Calculated properties

Ba<sub>4</sub>MgTiNb<sub>2</sub>O<sub>12</sub> (R-3m) / HSE06 hybrid DFT / calculated energy band gap: 3.9 eV